InGaZnO4 (amorphous, low density, 4.75 g/cm³), Ga atom (neighbours O at 1.82, 1.82 and 1.91 Å; H at 1.58 Å; nearest metal Zn at 2.96 Å; 1.58 Å from the defect) at an O vacancy holding one H (charge +1; as H on metal; the missing O was bonded to 1 In, 2 Ga and 1 Zn; nearest metals Ga at 1.9 Å, Ga at 2.2 Å, In at 2.3 Å, Zn at 2.5 Å and Ga at 3.0 Å); r²SCAN (remark: such values missed their lab check; a learned potential made the glass); ⁷¹Ga C_Q: 17.2 MHz; asymmetry parameter η of the electric field gradient tensor: 0.58